Calculated properties

- C22H24S2 [P-1]: r2SCAN+rVV10 mean Bader basin volume (C) 9.6 Å³, mean Bader basin volume (H) 7.0 Å³, mean Bader basin volume (S) 26.3 Å³
- CuGaCrO4 [P4122]: r2SCAN+U magnetic moment 0.0 μB/atom
- SrMg2GeSi [I4mm]: r2SCAN meta-GGA volume 23 Å³/atom
- Hf2ZrIrN [Cmcm]: r2SCAN meta-GGA absorption of a small sphere in water (400 to 700 nm) 16 μm²/μm³, absorption of a small sphere in water (700 to 1350 nm) 4.8 μm²/μm³
- C12H10BrN3O2S [P-1]: r2SCAN+rVV10 nearest neighbours (H–N) 1.01 Å, nearest neighbours (C–H) 1.08 Å, nearest neighbours (C–O) 1.21 Å, nearest neighbours (C–N) 1.29 Å, nearest neighbours (C–C) 1.37 Å, nearest neighbours (C–S) 1.69 Å
- Y2Pd2Zn3 [C2/m]: r2SCAN meta-GGA states at the Fermi level 0.47 per eV per atom
- Zr6NiTe2 [P-62m]: r2SCAN meta-GGA volume 21 Å³/atom
- ScRu2Al [Imm2]: r2SCAN meta-GGA plasma frequency 2.89 eV, rms Fermi velocity 2.97 ×10⁵ m/s, resistivity times mean free path 19.8 ×10⁻¹⁶ Ω m², lowest plasma frequency 2.52 eV, highest plasma frequency 3.22 eV, resistivity times mean free path along best axis 17.8 ×10⁻¹⁶ Ω m²